DFT-PBEsol predicts that Li2NiSi (F-43m) (compare: mixture) has a GGA-PBEsol atomic volume of 11.21 Å³ per atom and a PBEsol formation energy of -0.381 eV atom⁻¹.